clean m-ZrO2(001), O atom (in CH3O; bonded to C, and to 2 Zr of the surface) of reacted MeOH (split into CH3O (on Zr) and H (on O)), adsorbate coverage of 0.93 per nm² by r2SCAN+rVV10 (remark: the surface is metastable, as it has a lower form; other products may be lower) → internuclear distance of the oxygen-carbon bond 1.42 angstrom, d(O–Zr_surf) 2.17 angstrom, height along the surface normal, measured from the adsorbate-free slab's topmost heavy atom 0.4 angstrom
amorphous Al2O3 with a surface OH density of 7.2 nm⁻², O atom (bonded to C and Si) of intact adsorbed SiPh(OMe)3, adsorbate coverage of 0.45 per nm² by r2SCAN+rVV10 (remark: one small patch, and a learned potential made the glass; the surface is metastable, as it has a lower form) → internuclear distance of the oxygen-carbon bond 1.44 angstrom, internuclear distance of the oxygen-silicon bond 1.62 angstrom, height along the surface normal, measured from the adsorbate-free slab's topmost heavy atom 2.3 angstrom
α-cristobalite SiO2(101) with 4.9 single silanols per nm², O atom (in C2H5OSb; bonded to C and Sb) of the adsorbed product of the step O-Sb(OEt)2* + H → O-Sb(OEt)* + EtOH (earlier: Sb(OEt)3 binds at O-H and loses OEt as EtOH), coverage 0.61 per nm² by r2SCAN+rVV10 (remark: the product may have lower forms) → internuclear distance of the oxygen-carbon bond 1.43 angstrom, internuclear distance of the oxygen-antimony bond 1.96 angstrom, height along the surface normal, measured from the adsorbate-free slab's topmost heavy atom 2.3 angstrom
amorphous HfO2 with 6.7 F per nm², O atom (bonded to C; one of 5 alike) of intact adsorbed Mo(CO)6, coverage 0.84 per nm² by r2SCAN+rVV10 (remark: one small patch, and a learned potential made the glass; the surface is metastable, as it has a lower form) → internuclear distance of the oxygen-carbon bond 1.14 angstrom, height along the surface normal, measured from the adsorbate-free slab's topmost heavy atom 3.7 angstrom
bare Pd(111), O atom (in CO; bonded to C) of reacted W(CO)6 (split into C5O5W (on Pd) and CO (on Pd)), coverage 0.95 per nm² by r2SCAN+rVV10 (remark: other products may be lower) → internuclear distance of the oxygen-carbon bond 1.17 angstrom, height along the surface normal, measured from the adsorbate-free slab's topmost heavy atom 2.6 angstrom
fluorinated anatase TiO2(101), with 5.2 terminal F and 5.2 bridging F per nm², O atom (bonded to C, and to Ti of the surface) of intact adsorbed HCOOH, adsorbate coverage of 0.86 per nm² by r2SCAN+rVV10 → internuclear distance of the oxygen-carbon bond 1.23 angstrom, d(O–Ti_surf) 2.19 angstrom, height along the surface normal, measured from the adsorbate-free slab's topmost heavy atom -0.3 angstrom
bare W(110), O atom (in C4O4W; bonded to C, and to 2 W of the surface) of the adsorbed product of the step W(CO)5* → W(CO)4* + CO* (earlier: W(CO)6 dissociates at its bond to CO), coverage 0.88 per nm² by r2SCAN+rVV10 (remark: the product may have lower forms) → internuclear distance of the oxygen-carbon bond 1.39 angstrom, shortest O(adsorbate)–W(surface) bond length 2.09 angstrom, maximum bond length r_max(O–W_surf) 2.34 angstrom, height along the surface normal, measured from the adsorbate-free slab's topmost heavy atom 1.8 angstrom
bixbyite Y2O3 exposing an adsorbate-free (111) plane, O atom (in C5HF6O2; bonded to C, and to 2 Y of the surface) of reacted hexafluoroacetylacetone (enol) (split into C5HF6O2 (on Y) and H (on O)), adsorbate coverage of 0.52 per nm² by r2SCAN+rVV10 (remark: other products may be lower) → internuclear distance of the oxygen-carbon bond 1.26 angstrom, shortest O(adsorbate)–Y(surface) bond length 2.55 angstrom, maximum bond length r_max(O–Y_surf) 2.71 angstrom, height along the surface normal, measured from the adsorbate-free slab's topmost heavy atom 0.6 angstrom
bare Ta(110) surface, O atom (bonded to C, and to 3 Ta of the surface) of intact adsorbed acetylacetone (enol), adsorbate coverage of 0.81 per nm² by r2SCAN+rVV10 → internuclear distance of the oxygen-carbon bond 1.47 angstrom, shortest O(adsorbate)–Ta(surface) bond length 2.12 angstrom, maximum bond length r_max(O–Ta_surf) 2.26 angstrom, height along the surface normal, measured from the adsorbate-free slab's topmost heavy atom 1.4 angstrom